Calculated properties

Q: What does DD-PBE0 on HSE06 geometries give for B_Ga-Fe_Ga in hexagonal GaN (charge 0, spin 5/2, about C1 symmetry, nucleus: Ga with 4 N at 1.94 to 1.95 Å, 3.22 Å from the atom with the most spin) (remark: the sign means little, as η is near 1)?
A: The ⁶⁹Ga nuclear quadrupole coupling eQV_zz/h is -1.72 MHz.